DFT results

Task: estimate the r2SCAN+rVV10 shifted to the HSE06 gap result for ScRbGeBr6 (No. 149).
Answer: refractive index n (λ → ∞) 1.95, high-frequency dielectric constant 3.79, n(589 nm) 2.03, Δn(λ → ∞) 0.082, birefringence Δn at 589 nm 0.116 and reciprocal dispersive power 14

Q: What does r2SCAN shifted to the HSE06 gap give for Cr12Ga2Mn3Se24 (No. 119)?
A: The refractive index n (λ → ∞) is 3.10, the high-frequency dielectric constant is 9.62, the n(589 nm) is 3.80, the Δn(λ → ∞) is 0.008, the birefringence Δn at 589 nm is 0.009 and the lowest photon energy with direct absorption coefficient α_dir ≥ 1 μm⁻¹ is 1.45 eV.

Q: What does r2SCAN shifted to the HSE06 gap give for Cu2BaO3 (No. 65)?
A: The refractive index n (λ → ∞) is 2.32, the high-frequency dielectric constant is 5.40, the n(589 nm) is 2.53, the Δn(λ → ∞) is 0.953, the birefringence Δn at 589 nm is 1.302 and the lowest photon energy with direct absorption coefficient α_dir ≥ 1 μm⁻¹ is 3.41 eV.

Task: estimate the r2SCAN shifted to the HSE06 gap result for PdMgLi2O4 (No. 10).
Answer: refractive index n (λ → ∞) 2.28, high-frequency dielectric constant 5.22, n(589 nm) 2.42, Δn(λ → ∞) 0.210, birefringence Δn at 589 nm 0.235 and lowest photon energy with direct absorption coefficient α_dir ≥ 1 μm⁻¹ 2.91 eV

Task: estimate the r2SCAN+U shifted to the HSE06 gap result for Ti17O24N6 (No. 5).
Answer: refractive index n (λ → ∞) 2.68, high-frequency dielectric constant 7.16, n(589 nm) 2.24, Δn(λ → ∞) 0.274, birefringence Δn at 589 nm 0.335 and lowest photon energy with direct absorption coefficient α_dir ≥ 1 μm⁻¹ 1.16 eV

Q: What does r2SCAN shifted to the HSE06 gap give for GaPdF6 (No. 2)?
A: The refractive index n (λ → ∞) is 1.73, the high-frequency dielectric constant is 2.98, the n(589 nm) is 1.78, the Δn(λ → ∞) is 0.108, the birefringence Δn at 589 nm is 0.118 and the reciprocal dispersive power is 12.

Task: estimate the r2SCAN+rVV10 shifted to the HSE06 gap result for Np2UCs3Se6 (No. 12).
Answer: refractive index n (λ → ∞) 2.64, high-frequency dielectric constant 6.95, n(589 nm) 2.34, Δn(λ → ∞) 0.636, birefringence Δn at 589 nm 0.256 and lowest photon energy with direct absorption coefficient α_dir ≥ 1 μm⁻¹ 0.98 eV

Q: What does r2SCAN shifted to the HSE06 gap give for SnK2F4 (No. 43)?
A: The refractive index n (λ → ∞) is 1.56, the high-frequency dielectric constant is 2.42, the n(589 nm) is 1.59, the Δn(λ → ∞) is 0.036, the birefringence Δn at 589 nm is 0.045 and the reciprocal dispersive power is 24.